orthorhombic Tb3GaTe2 [Immm]; HSE06 hybrid DFT; free path beyond which half of the heat is carried at 300 K by the Boltzmann equation in HSE06 33.8 nm; share of the heat-carrying phonons' scattering that is by four-phonon collisions at 300 K by the Boltzmann equation in HSE06 10.0 %